Simulation summary

Task: estimate the LAK on r2SCAN geometries result for an O atom (bonded to 3 In and 1 Ga at 1.95 to 2.26 Å) in amorphous InGaZnO4 cooled from the melt at 3 K/ps (pristine, quenched model 7) (remark: such values missed their lab check; a learned potential made the glass).
Answer: quadrupole coupling C_Q of ¹⁷O 2.25 MHz

Task: estimate the r2SCAN result for an O atom (bonded to 2 In and 1 Ga; 1.65 Å from the defect) at interstitial H (charge -1; as a hydroxyl; nearest metals In at 2.6 Å, Ga at 2.7 Å, In at 2.8 Å, In at 2.9 Å and In at 2.9 Å) in amorphous mixed oxide of indium, gallium and zinc in the atomic proportions 2:2:1 (remark: such values missed their lab check; a learned potential made the glass; the structure isn't a minimum in HSE06; metals trap two of the electrons, and in HSE06 such forms are almost never as stable as charge +1; includes a lasting rearrangement of the glass).
Answer: quadrupole coupling C_Q of ¹⁷O -4.25 MHz and field-gradient asymmetry η 0.89